Compound, Space group, Case, Method, Remark, Surface formation energy [J/m^2]
AlInGa4P4As2, Cm, "(010) surface, 17.8 Å film", GGA-PBE, doubtful: it includes the strain energy of another functional's geometry, 0.73
Mo₂Ti₂CN(100), "I4̄m2, no. 119", slab thickness = 8.5 Å, RPBE, doubtful: it includes the strain energy of another functional's geometry, 1.81
tetragonal rutile VO₂(001), -, slab thickness = 5.6 Å, PET-OMat-S (machine-learned potential), -, 1.23
HfTi3, P63/mmc, "(0001) surface, 9.3 Å film", PET-OMat-S (machine-learned potential), -, 1.69